Calculated properties

Calculations on a surface Hf atom (bonded to 6 O, and to Si of the adsorbate; 1.5 Å below the adsorbate-free surface's top heavy atom) beside intact adsorbed SiH2 on hydroxylated monoclinic HfO2(-111), with 2.3 terminal OH and 2.3 bridging OH per nm² (coverage 0.76 per nm²) with r2SCAN+rVV10 yield a Hf-O bond length (min) of 2.05 Å, a longest Hf-O bond distance of 2.28 Å and a substrate–adsorbate bond distance d(Hf–Si) of 2.79 Å.